Compound  Symmetry  Case  Theory  Surface energy [J/m2]
Ti<sub>3</sub>PbO<sub>7</sub>  No. 148  (0001) surface  r²SCAN  0.15
Ir<sub>2</sub>BaB<sub>2</sub>  No. 139  (001) surface  r2SCAN+rVV10  1.09
C15 Cr<sub>2</sub>Ta  -  (210) surface, spin polarization neglected  r²SCAN  3.64
Pd<sub>5</sub>Sb<sub>3</sub>  No. 15  (10-1) surface  r²SCAN  0.71